DFT results

[r²SCAN, an upper bound] MgZn4Se5 (space group P3m1): energy gain from the polar distortion = 139.4 meV/atom, energy barrier for polarization reversal = 194.9 meV/atom